DFT results

1. NbS in P-3m1: HSE06 DOS near E_F (about ±0.4 eV) 0.510 states/eV per atom
2. orthorhombic Zr-Ta-W compound ZrTaW₁₄ in Cmmm, #65: r²SCAN+SOC DOS near E_F (about ±0.4 eV) 0.368 states/eV per atom